Computed values

| Crystal | Space group | System | Functional | Remark | Result | experiment |
|---|---|---|---|---|---|---|
| K2NaScO3 | Cmme, No. 67 | - | the RPA on the volume (on PBEsol's orbitals) | - | volume by the RPA 18.02 Å³ per atom | - |
| Cr4ZnGaC2 | P63/mmc, No. 194 | - | r²SCAN | - | density 6.37 g/cm³; energy above competing phases 41 meV/atom; cohesive energy 4.22 eV/atom; states at Fermi level 0.33 per eV per atom | - |
| BiW2O7 | P-1 | - | r²SCAN+U | - | bulk modulus 83 GPa | - |
| FeRuPd2Al4 | P4/mmm, No. 123 | - | r²SCAN | - | largest atomic moment 1.73 μB; magnetisation 0.00 T; size of the spin polarisation at Fermi level 0.00 %; lead of parallel spins over the best other order -55 meV per magnetic atom | - |
| TiVMnC | I4mm, No. 107 | double counting: fixed, bands: r2scan, kelvin: 600 | r²SCAN+DMFT at 600 K with a fixed double counting, paramagnetic | - | paramagnet's gap by DMFT 0.0 eV; mass enhancement by DMFT 1.20; electronic heat capacity coefficient γ by DMFT, per formula unit 2.1 mJ/(mol K²); paramagnet's largest lasting local moment along one axis by DMFT 0.08 μB; largest instantaneous local moment along one axis by DMFT 1.83 μB | - |
| Ag4NiTe4 | P21/m, No. 11 | - | r²SCAN+rVV10 | - | net magnetic moment 0.00 μB per atom | - |
| CaMg3Nb5 | P4/nmm, No. 129 | - | r²SCAN | - | energy above competing phases 54 meV/atom; states at Fermi level 1.02 per eV per atom | - |
| YNiTiS5 | P1 | - | r²SCAN+rVV10 | - | volume 19.6 Å³ per atom | - |
| LaTi3O6 | P63/mcm, No. 193 | - | r²SCAN+U | - | volume 13.1 Å³ per atom | - |
| CuMg2GaS4 | I-42m, No. 121 | - | r²SCAN | - | shear modulus 27 GPa; Young's modulus 71 GPa | - |
| CsKCoH3 | P-3, No. 147 | - | r²SCAN | - | formation energy -0.14 eV per atom | - |
| Pt2InGe | Pmn21, No. 31 | - | r²SCAN | - | volume 17.8 Å³ per atom | - |
| LiMnAs | P4/nmm, No. 129 | - | r²SCAN+rVV10 | - | formation energy -0.70 eV per atom | - |
| PmScSiO5 | C2/c, No. 15 | - | r²SCAN | - | volume 12.9 Å³ per atom | - |
| V5Te4 | C2/m, No. 12 | - | r²SCAN+rVV10 | the magnetic order is undecided | net magnetic moment 0.00 μB per atom | - |
| Rh3V2O10 | P21/c, No. 14 | - | r²SCAN+rVV10 | - | formation energy -1.61 eV per atom | - |
| Sn2GeAs4 | P-42m, No. 111 | - | r²SCAN+rVV10 | - | volume 26.1 Å³ per atom | - |
| Ir2OS3 | R3m, No. 160 | - | r²SCAN+rVV10 | - | net magnetic moment 0.00 μB per atom | - |
| Ba2Mn2Fe7GaO16 | P2, No. 3 | - | r²SCAN+U | - | net magnetic moment 0.00 μB per atom | - |
| In2CrO3 | P-3, No. 147 | - | r²SCAN+U | the magnetic order is undecided | largest atomic moment 2.46 μB; magnetisation 0.00 T; size of the spin polarisation at Fermi level 0.00 %; lead of parallel spins over the best other order -3 meV per magnetic atom | - |
| CrSeS | C2/m, No. 12 | - | r²SCAN+rVV10 fit to orders, Monte Carlo | - | ordering temperature by the fit to orders 481 K | - |
| CuMoO4 (copper(II) molybdate) | C2/c, No. 15 | - | r²SCAN+U | - | bulk modulus 38 GPa | CuMoO4 (α, P-1): bulk modulus 62 GPa (powder, third-order Birch-Murnaghan fit, B0' = 5.1, high-pressure XRD) |
| Ti4O3N2 | P4/nmm, No. 129 | - | r²SCAN | - | net magnetic moment 0.00 μB per atom | - |
| Co2NbMoS6 | C2/m | - | r²SCAN+rVV10 | - | density 5.09 g/cm³; energy above competing phases 44 meV/atom; cohesive energy 4.98 eV/atom; states at Fermi level 0.09 per eV per atom | - |